Calculations on the band of the Ge-O stretch of OH bonded to Ge (one mode per cell) at the reacting site after the step H2O(g) → OH* + H* (at the two atoms of one dimer (bare Ge and bare Ge)) on otherwise H-covered Si(001)-2×1 (2.4 nm² cell) with r2SCAN+rVV10 (remark: not checked against measurements; this method's intensities are noisy on Si and Ge, and weak ones by twofold or more; the product may have lower forms) yield an integrated IR absorption intensity per cell, polarised along the surface normal of 27 km/mol.

Calculations on the band of the twist of CH2 bonded to C and N (mixed with the rock of CH3 bonded to C; 3 modes per cell) at the reacting site after the step O-H* + Hf(NEtMe)4 → O-Hf(NEtMe)3* + HNEtMe on amorphous SiO2 with 4.1 OH per nm² (1.5 nm² cell) with r2SCAN+rVV10 (remark: not checked against measurements; one small patch, and a learned potential made the glass; the product may have lower forms) yield an integrated IR absorption intensity per cell, polarised along the surface normal of 8.5 km/mol.